Computed values

* (11-20) rhombohedral TaCoNiSi₃ surface in R3m, no. 160, 5.8-Å-thick slab: DFT (PBEsol) work function 4.55 eV
* (110) tetragonal LiPdH surface in P4/mmm, no. 123, 15.6-Å-thick slab: DFT (PBEsol) work function 3.55 eV
* (100) tetragonal HfCo₂B₂ surface in I4/mmm, no. 139, 3.4-Å-thick slab: hybrid DFT (HSE06) work function 4.26 eV
* BaLa2Co in R3m, (11-20) surface, 6.1 Å film: DFT (PBEsol) work function 2.33 eV
* (100) orthorhombic ruthenium monoboride surface in Immm, no. 71, 8.7-Å-thick slab: DFT (PBEsol) work function 4.88 eV
* iron, (0001)-oriented film, ca. 8 Å thick, outermost iron exchanged for silver: MS0 (remark: doubtful) work function 4.66 eV
* (100) tetragonal CaRh₂GeP surface in I4mm, no. 107, 10.1-Å-thick slab: r²SCAN+D3(BJ) work function 4.01 eV
* (100) orthorhombic Au₂SnBi surface in Pmmn, no. 59, 4.4-Å-thick slab: BLYP work function 3.80 eV